First-principles data

1. OSTa [Pmn21, #31], under 3 GPa pressure: PET-OMat-S (machine-learned potential) volume 15 Å³/atom
2. Br2I2InLi [P2/m, #10]: PBE+D3(BJ) mean electron mass 0.53 m_e
3. SrRuO3 [I4/mcm], +2.4% uniaxial strain along [100], other dimensions held: DFT-PBEsol net moment 0.3 μB/atom; vs observed: unstrained SrRuO3 (orthorhombic): saturation moment per atom = 0.28 μB (low temperature)
4. Sn2Ti2Zn2Zr [Fmmm, #69]: PET-MAD-S 1.6 (machine-learned potential) (remark: without LO-TO splitting) top optical phonon 297 cm-1
5. hcp Ru [P63/mmc], -2.4% biaxial strain in the (10-10) plane, other dimensions held: DFT-PBE (remark: without LO-TO splitting) top optical phonon 300 cm-1
6. FeNi2Pt [Pmma, #51]: EAM (force field) lowest optical phonon at the zone centre (negative if imaginary) 80.12 cm⁻¹
7. CuInV2O6 [P4/mmm]: DFT-PBE theoretical band gap 0.0 eV
8. vanadium digermanide [P6422, #181], at the lattice parameters of VSi2: DFT-PBEsol mean distance to the nearest neighbour 2.478 Å, mean distance from the Ge site to its 10 nearest neighbours 2.559 Å
9. ordered TaAs1.5P0.5 [Cm, #8]: DFT-PBE (remark: without LO-TO splitting) top optical phonon 337 cm-1
10. BaO6PbSrTi [F-43m, #216]: DFT-PBE volume 14 Å³/atom
11. AuNa3O [Pm-3m, #221]: SCAN (remark: without LO-TO splitting) top optical phonon 386 cm-1
12. 1T'-tantalum ditelluride, +2% [100] uniaxial strain, lateral dimensions fixed: PBE+D3(BJ) density of states within about 0.2 eV of the Fermi level 0.358 states/eV per atom, energy relative to the unstrained cell 2.000 meV/atom, uniaxial stress, positive in tension 1.241 GPa
13. In4MgO8Zn [F-43m, #216]: DFT-r2SCAN (remark: doubtful) hole mass (harmonic mean over directions) 1.716 m_e
14. Fe2NiPt [Pmmm, #47]: BLYP (remark: doubtful: it includes the strain energy of another functional's geometry) energy of formation -0.1 eV/atom
15. fluorite-type Al2Cu [Fm-3m]: MACE-MPA-0 (machine-learned potential) energy of formation -0.2 eV/atom; vs observed: Al2Cu (I4/mcm): formation enthalpy = -9.75 kcal/mol (298 K)
16. InGa2AlO6 [R3], -4.5% biaxial strain in the (0001) plane: PBE+D3 hole mass (harmonic mean over directions) 1.963 m_e
17. La2SSe2 [P-6m2, #187], under biaxial strain of +2.4% in the (10-10) plane: DFT-PBE lattice constant c 9.664 Å, density 4.329 g/cm³, mean distance to the nearest neighbour 2.944 Å, shortest distance from S to its first shell of neighbours 2.674 Å, longest distance from S to its first shell of neighbours 2.677 Å, strain normal to the (10-10) plane -2.510 %
18. Ag2HgSi [F-43m, #216]: revPBE volume 20 Å³/atom
19. ordered WS0.5Se1.5 [P3m1, #156], -1% axial strain in the [1-100] direction: PBE+D3(BJ) lattice constant a 3.225 Å, lattice constant c 12.64 Å, density 9.231 g/cm³, mean distance to the nearest neighbour 2.487 Å, shortest distance from S to its first shell of neighbours 2.411 Å, longest distance from S to its first shell of neighbours 2.419 Å
20. ScGaN2 [C2/m]: PET-OMat-S (machine-learned potential) volume 11 Å³/atom
21. tungsten: GFN1-xTB (tight binding) energy relative to the fcc structure -228.9 meV/atom
22. Fe3Ni [Pm-3m, #221], at the lattice parameters of Fe3Pt: r2SCAN+rVV10 (remark: doubtful) net moment 2.3 μB/atom
23. CuAu-ordered GaAlN2 [P-4m2]: DFT (LDA) (remark: doubtful: it includes the strain energy of another functional's geometry) energy relative to the Cm structure 5.47 meV/atom
24. Cr2MoO9 [P4/mmm]: DFT-PBEsol density of states within about 0.4 eV of the Fermi level 0.485 states/eV per atom